Calculated properties

Task: estimate the PBEsol on HSE06 geometries result for the B_N defect in c-boron nitride (charge 0, spin 1, about Cs symmetry, nucleus: B with 4 B at 1.59 to 1.74 Å, part of the defect and with the most spin) (remark: the ground state is unsure).
Answer: ¹¹B isotropic HFCC 4.35 MHz, axial part b of the boron-11 hyperfine tensor (where A∥ = a + 2b) -15.5 MHz, nuclear quadrupole coupling constant of ¹¹B -3.40 MHz and Voronoi spin population of the atom 0.673 electrons

Task: estimate the DD-PBE0 on HSE06 geometries result for Al on Si's site next to B on C's site in 4H-SiC (P63mc) (4H polytype, charge -1, spin 1/2, on the hexagonal site of Si and the quasi-cubic site of C, about Cs symmetry, nucleus: B with 3 Si at 1.91 Å and 1 Al at 2.12 Å, part of the defect and with the most spin).
Answer: ¹¹B isotropic HFCC 18.1 MHz, axial part b of the boron-11 hyperfine tensor (where A∥ = a + 2b) 30.2 MHz, nuclear quadrupole coupling constant of ¹¹B 2.20 MHz and Voronoi spin population of the atom 0.454 electrons

Q: What does PBEsol on HSE06 geometries give for the B_Si–Ti_Hf center in hafnium orthosilicate (I41/amd, No. 141) (charge 0, spin 1/2, about Cs symmetry, nucleus: B with 3 O at 1.40 Å, part of the defect, 2.27 Å from the atom with the most spin) (remark: a lower, rearranged state exists)?
A: The ¹¹B isotropic HFCC is -1.51 MHz, the axial part b of the boron-11 hyperfine tensor (where A∥ = a + 2b) is 1.16 MHz, the nuclear quadrupole coupling constant of ¹¹B is 3.12 MHz and the Voronoi spin population of the atom is -0.004 electrons.

Task: estimate the PBEsol on HSE06 geometries result for the B_Al–Sc_Al center in aluminum nitride (charge -1, spin 1/2, about C1 symmetry, nucleus: B with 4 N at 1.55 to 1.72 Å, part of the defect, 3.14 Å from the atom with the most spin).
Answer: ¹¹B isotropic HFCC 61.1 MHz, axial part b of the boron-11 hyperfine tensor (where A∥ = a + 2b) 1.77 MHz, nuclear quadrupole coupling constant of ¹¹B -0.83 MHz and Voronoi spin population of the atom 0.024 electrons